hexagonal CuC6 (P6/mmm); PBE; electronic density of states near the Fermi level (within about 0.2 eV) 0.288 states/eV per atom
trigonal TaC (P3m1); r²SCAN; electronic density of states near the Fermi level (within about 0.2 eV) 0.412 states/eV per atom
hexagonal GaTi3 (P63/mmc), cell parameters taken from Ti3Sn; LDA (remark: doubtful); electronic density of states near the Fermi level (within about 0.2 eV) 0.832 states/eV per atom
tetragonal AgNb (P4/mmm); optB88-vdW; electronic density of states near the Fermi level (within about 0.2 eV) 0.936 states/eV per atom; Fermi-surface average of v_F 5.466 10⁵ m/s
rhombohedral Cd2AuPtGe2 (R-3m); RPBE; electronic density of states near the Fermi level (within about 0.2 eV) 0.333 states/eV per atom
orthorhombic Sn8AuPd (C222), ε_biax = -1.5% in the (001) plane; PBEsol; electronic density of states near the Fermi level (within about 0.2 eV) 0.365 states/eV per atom; average in-plane normal stress (+ tensile, − compressive) -2.139 GPa
orthorhombic CoFePd2 (Pmm2), cell parameters taken from Mn2FeCo; LDA; electronic density of states near the Fermi level (within about 0.2 eV) 0.893 states/eV per atom; Fermi-surface average of v_F 2.974 10⁵ m/s; spin polarization near the Fermi level -19.14 %; largest local magnetic moment (spin contribution) 2.412 Bohr magnetons
trigonal CSi3 (P3m1), +1.2% uniaxial deformation along [0001]; GFN1-xTB (tight binding); electronic density of states near the Fermi level (within about 0.2 eV) 0.061 states/eV per atom; elastic strain energy 1.836 meV/atom; uniaxial tensile stress (negative in compression) 2.931 GPa
tetragonal Al2In (I4/mmm), pressurized to 4 GPa; r²SCAN+rVV10; electronic density of states near the Fermi level (within about 0.2 eV) 0.397 states/eV per atom
tetragonal CuCs2SbBr6 (P4/mmm); WC (remark: doubtful); electronic density of states near the Fermi level (within about 0.2 eV) 0.181 states/eV per atom
tetragonal Ru2LaGe2 (I4/mmm); TPSS; electronic density of states near the Fermi level (within about 0.2 eV) 0.475 states/eV per atom
tetragonal BiAlPd6 (P4/mmm), -1.5% uniaxial deformation along [001]; r²SCAN (remark: doubtful); electronic density of states near the Fermi level (within about 0.2 eV) 0.273 states/eV per atom
rhombohedral MgSiAs2 (R-3m), ε_biax = +3% in the (0001) plane; PBEsol; electronic density of states near the Fermi level (within about 0.2 eV) 0.504 states/eV per atom; Fermi-surface average of v_F 5.690 10⁵ m/s; elastic strain energy 15.17 meV/atom; average in-plane normal stress (+ tensile, − compressive) 3.996 GPa
MoWO5 (I4mm); r²SCAN; electronic density of states near the Fermi level (within about 0.2 eV) 0.381 states/eV per atom
B2 AuMg, ε_biax = +1.5% in the (111) plane; revPBE+D3(BJ); electronic density of states near the Fermi level (within about 0.2 eV) 0.279 states/eV per atom; Fermi-surface average of v_F 13.39 10⁵ m/s; elastic strain energy 4.883 meV/atom; average in-plane normal stress (+ tensile, − compressive) 3.009 GPa
orthorhombic MoTi3CN3 (Amm2), ε_biax = -2% in the (001) plane; LDA; electronic density of states near the Fermi level (within about 0.2 eV) 0.318 states/eV per atom
tetragonal Al2RuNi (P4/mmm); PBEsol; electronic density of states near the Fermi level (within about 0.2 eV) 0.346 states/eV per atom; Fermi-surface average of v_F 5.357 10⁵ m/s; isotropic shear modulus μ (Hill approximation) 108.7 GPa; E_Hill 274.1 GPa; elastic stiffness constant C11 303.6 GPa; elastic stiffness constant C12 139.8 GPa
hexagonal PtRu (P-6m2); rev-vdW-DF2; electronic density of states near the Fermi level (within about 0.2 eV) 1.424 states/eV per atom; Fermi-surface average of v_F 3.537 10⁵ m/s
orthorhombic Sb2Te3 (Immm); PBE+D3(BJ); electronic density of states near the Fermi level (within about 0.2 eV) 0.628 states/eV per atom; structural energy difference relative to the C2/m form 67.18 meV/atom
hexagonal Sn2CS (P63/mmc); optB86b-vdW; electronic density of states near the Fermi level (within about 0.2 eV) 0.316 states/eV per atom
AlB2-type HfB2; PBE; electronic density of states near the Fermi level (within about 0.2 eV) 0.100 states/eV per atom
orthorhombic Al2Rh4NbTi (Pmm2), cell parameters taken from TiNbCo4Al2; r²SCAN+rVV10; electronic density of states near the Fermi level (within about 0.2 eV) 0.572 states/eV per atom
SnVSe4, sheet, uniaxial ΔL/L_0 = +1% along the in-plane direction orthogonal to a shortest lattice vector; PBE; electronic density of states near the Fermi level (within about 0.2 eV) 0.469 states/eV per atom
cubic CuNi (Pm-3m); PBE (remark: doubtful); electronic density of states near the Fermi level (within about 0.2 eV) 1.181 states/eV per atom; spin polarization near the Fermi level -55.54 %